At the ωB97M-V//ωB97X-D3(BJ) level, the SiF3 + OAc dissociation channel of the isolated SiF3(OAc) molecule (remark: not checked against measurements) shows a bond dissociation energy (BDE) at 0 K of 5.49 eV.
At the PBEsol level, the band of the bend of SiH bonded to Ge and two Si (2 modes per cell) at the reacting site after the step GeH3* → GeH* + H2(g) (at two bonded surface atoms (Ge-GeH3 and Ge-H)) on otherwise H-covered Si(110) (1.3 nm² cell) (remark: not checked against measurements; the product may have lower forms) shows an IR intensity per cell with the field normal to the surface of 0.7 km/mol.
At the transition-state theory on RPBE with r2SCAN+rVV10's prefactor level, a single Ru adatom on Ru(0001) under 3% biaxial tensile strain (remark: not checked against measurements) shows a per-path rate constant for hopping in the lowest-barrier direction at 25 °C of 280 s⁻¹, a per-path rate constant for hopping in the lowest-barrier direction at 100 °C of 30000 s⁻¹, a per-path rate constant for hopping in the lowest-barrier direction at 250 °C of 6.1e+06 s⁻¹ and a per-path rate constant for hopping in the lowest-barrier direction at 400 °C of 1.2e+08 s⁻¹.
According to r2SCAN+rVV10, GaMe2Cl adsorbed on bare Cu(111) (coverage 1.14 per nm², reacted: split into GaC2H6 (on Cu) and Cl (on Cu), 1 Ga-Cl bond opened) has a dispersion component of the adsorption energy from the nonlocal correlation functional of -0.52 eV.
At the PBEsol level, polar orthorhombic (Pca21) Hf0.5Zr0.5O2 with La on 6.25% of the cation sites, Ti on 3.12% of the cation sites and compensating vacancies on 1.56% of the O sites (stress-free, one quasi-random Zr15Hf14La2TiO63 cell) (remark: not checked against measurements) shows a unit-cell parameter a of 5.260 Å, a unit-cell edge b of 5.057 Å and a cell parameter c of 5.095 Å.
According to LAK on r2SCAN geometries, an O atom (bonded to 2 In and 1 Zn; to 2 In, 1 Ga and 1 Zn without the defect; 3.37 Å from the defect) at an O vacancy holding one H (charge +1; as H on metal; the missing O was bonded to 2 Ga and 1 Zn; nearest metals Ga at 1.8 Å, Ga at 2.1 Å, Zn at 2.7 Å, In at 3.6 Å and In at 3.9 Å) in InGaZnO4 (amorphous, low density, 5.24 g/cm³) (remark: such values missed their lab check; a learned potential made the glass) has an electric quadrupole coupling constant C_Q of the O-17 nucleus of 2.58 MHz.
According to rev-vdW-DF2, the decomposition of surface-bound Al(CH3)3Br to surface-bound Al(CH3)2Br and CH3 on aluminum-terminated Al3Ta(110) has a breaking Al-C bond distance at the TS of 3.40 Å, a magnitude of the TS imaginary frequency with the slab atoms held fixed of 42 1/cm, a q_Bader(ads) at the TS of -0.80 e and a ΔE_ZPE‡ for the forward reaction of 0.00 eV.
According to HSE06 ΔSCF on r2SCAN+rVV10 geometries, a C atom (in CH3; bonded to 3 H, and to Ge of the surface) of reacted AlMe3 (split into C2H6Al (on Ge) and CH3 (on Ge)) on clean Ge(100)-p(2×2) with buckled dimers (surface coverage 0.78 nm⁻²) (remark: not checked against measurements; other products may be lower) has a C 1s binding energy shift relative to C bonded to 3 H and Al in gas-phase trimethylaluminum of -0.92 eV.
According to a mean-field microkinetic model on rev-vdW-DF2 (worse than guessing on published processes), MoSi2 thermal ALD with alternating MoBr4 and SiH3N(CH3)2 pulses, MoBr4 first, on Si-terminated tetragonal MoSi2(112) (doses: 10 Pa for 2 s then 100 Pa for 10 s, with 5 s purges) (remark: this model missed its lab check; growth from the precursor alone may be false; some by-products' volatility is assumed; saturation is unsure, as dense layers rebuild the surface; self-limited growth, with solid C favoured; the amount may depend on the film's assumed reach) has a net growth per cycle of molybdenum at a deposition temperature of 400 °C of 16 atoms/nm² and a net growth per cycle of silicon at a deposition temperature of 400 °C of 31 atoms/nm².
At the ωB97X-D3(BJ) level, gaseous Mo(NtBu)Me2 (name: (tert-butylimido)dimethylmolybdenum) shows a zero-point vibrational energy of 5.328 eV.
According to PBEsol on r2SCAN geometries, Co substituting for Zn at an IDB*-type inversion domain boundary on (10-10) in hexagonal ZnO in P6_3mc (q = 0) (remark: not checked against measurements) has a segregation energy at the site closest to the fault plane (negative = bound) of -0.021 eV.
According to CCSD(T)//ωB97X-D3(BJ), the gas-phase dissociative electron attachment e⁻ + SiCpCl2 → SiCpCl + Cl⁻ (remark: not checked against measurements) has a thermochemical threshold Eth(0 K) of -0.97 eV.
At the r2SCAN-D4//PBE0-D3(BJ) level, the gas-phase reaction SiH3N(C(CH3)(NCH3))(CH3) → SiH3NC(CH3)(NCH3) + CH3 (remark: not checked against measurements; a species has a lower, rearranged form) shows an enthalpy of reaction at 298 K of 307.8 kJ/mol.
At the binary-encounter-Bethe (BEB) theory on Hartree-Fock orbitals with an ωB97M-V threshold level, gaseous GeF2Br2 (name: dibromodifluorogermane) (remark: not checked against measurements) shows a peak electron-impact total ionization cross section (TICS) of 11.0 Å² and an electron impact energy at maximum σ_ion of 78 eV.
At the LAK + Boltzmann transport with a constant mean free path level, rhombohedral Mo3S3Br in R-3 (r2SCAN-relaxed structure) (remark: not checked against measurements) shows an orbital contribution to the transverse MR ratio (3-axis avg., B·λ = 100 T·nm) of 1.3 %, an orbital contribution to the transverse MR ratio (3-axis avg., B·λ = 1000 T·nm) of 34 %, an ordinary (orbital) longitudinal magnetoresistance averaged over three axes at a field–mean-free-path product of 100 T nm of 1.1 % and an ordinary (orbital) longitudinal magnetoresistance averaged over three axes at a field–mean-free-path product of 1000 T nm of 24 %.
At the PBEsol level, Ga migration by the vacancy mechanism in wurtzite AlN in P63mc (path: the lowest for long-range travel within one plane, on Al's site, paired with a vacancy of Al, charge -3) (remark: a rival form or path lies close; not checked against measurements) shows a lowest principal value of the migration dipole tensor, P_saddle − ⟨P_ground⟩ with the ground state averaged over its orientations (positive when it dilates the lattice) of -13.6 eV, a middle principal value of the elastic dipole difference between the transition state and the orientational average of the ground state, positive for expansion of -1.6 eV and a maximum eigenvalue of the elastic dipole difference P_saddle − ⟨Pgs⟩, with ⟨ ⟩ the average over orientations (positive = expansive) of 3.7 eV.
At the ωB97M-V//ωB97X-D3(BJ) level, gaseous GeO (name: germanium monoxide) (remark: not checked against measurements; unsure, as CCSD(T) disagrees) shows an adiabatic ionization potential of 10.70 eV.
According to PBE0-D3(BJ)/SMD//B3LYP-D4, the aqueous cleavage of the Si-O bond of Si(OH)2-O in the ring Si(OH)2O(Si(OH)2O)3 (a cluster model of SiO2) by HF2⁻ (extra explicit waters: 3, etchant: 1 M, mechanism: associative) (remark: this method missed its lab check) has a relative Gibbs energy of the pre-reactive complex (25 °C, separated reactants as zero) of -28.9 kJ/mol, a Gibbs free energy difference ΔG at 25 °C of transition state 1 (Si-F formation accompanied by H transfer) with respect to the sum of the isolated reactants of 25.9 kJ/mol, a relative Gibbs energy of intermediate 1 (adduct, 25 °C, separated reactants = 0) of 0.0 kJ/mol, a Gibbs free energy change from the isolated reactants to the second transition state (hydrogen transfer) at 25 °C of 14.4 kJ/mol, a ΔG of the second intermediate vs. separated reactants (adduct, 25 °C) of 10.1 kJ/mol and a G(INT3, adduct) − G(separated reactants) at 25 °C of 15.1 kJ/mol.
At the ωB97M-V//ωB97X-D3(BJ) level, the gas-phase dissociation SnCl2I⁺ → SnClI + Cl⁺ (remark: not checked against measurements) shows an energy of dissociation at 0 K of 6.70 eV.
According to ωB97X-D3(BJ), the homogeneous gas reaction in which ReF6 and Si2H6 swap ligands to yield ReHF5 and SiH3SiH2F has a newly formed Re–H bond distance in product 1 of 1.64 Å, a Re-H Mayer BO (bond formed, product 1) of 0.95, a Re Hirshfeld charge (first product) of 0.83 e, a Si-F distance (new bond, second product) of 1.61 Å, a Mayer's bond order for the new silicon-fluorine bond in the second-listed product of 1.06 and a net charge on the second product's reaction-site silicon from Hirshfeld population analysis of 0.33 e.
According to r2SCAN+rVV10, the etch step (*Ge)(*GeH)(*Si)Si(OH) + HF(g) + HF(g) → (*GeH)(*Si)SiF(OH) + *GeH + HF(g) (HF breaking the Si-Ge back bond, with a second HF as the proton's relay) on slab of Si0.5Ge0.5(100) with OH and H bonded to the Si and Ge atoms of each dimer, respectively, on alternating sides of the row (central Si, starting bonds to O/Si/Ge/Ge = 1.66/2.36/2.39/2.47 Å, dissociation of the 2.39 Å bond, 1.22 nm² per cell) (remark: one random arrangement of the alloy) has a change in zero-point energy from the adsorbed reactant to the transition state of -0.16 eV, a vibrational zero-point correction to the saddle-point energy relative to the infinitely separated reactants of 0.01 eV, a vibrational zero-point term in the energy of co-adsorption of both unreacted molecules of 0.17 eV and a ΔE_ZPE (separated reactants → separated products) of 0.02 eV.
According to scalar-relativistic CCSD(T), an isolated Nb⁰–Bi⁰ atom pair (most stable electronic state found, E = 0 for the dissociated atoms) (remark: not checked against measurements; lacks spin-orbit coupling, which matters here) has an interaction energy at a separation of 1.1 Å of 198.5 eV, an interaction energy at a separation of 1.2 Å of 133.5 eV, an interaction energy at a separation of 1.3 Å of 90.81 eV, an interaction energy at a separation of 1.4 Å of 61.63 eV, an interaction energy at a separation of 1.6 Å of 27.36 eV and an interaction energy at a separation of 1.8 Å of 10.86 eV.
According to scalar-relativistic r2SCAN, an isolated pair of neutral Ru and Ag atoms (lowest electronic state found, spin-unrestricted) (remark: spin-contaminated, so the true ground state's may differ) has a number of spin-up minus spin-down electrons with the atoms 0.5 Å apart of 1 and a number of spin-up minus spin-down electrons with the atoms 0.6 Å apart of 1.
At the HSE06 level, a trivalent carbon defect bonded to three silicon atoms near the interface of SiO2 on the polar faces of 4H-SiC (0.8 Å into the 4H-SiC from interface 2, the C face, (000-1), of 4H-SiC against SiO2, total charge 0, reaction: C• + H2 → C-H + H) (remark: one path at one site in one model; this method missed its lab check) shows an energy change from the isolated neutral dangling bond and gaseous H2 to the initial state of 0.42 eV, an energy of the transition state with respect to the neutral dangling bond plus free H2 of 0.57 eV and a reaction energy from isolated reactants to isolated products of 0.07 eV.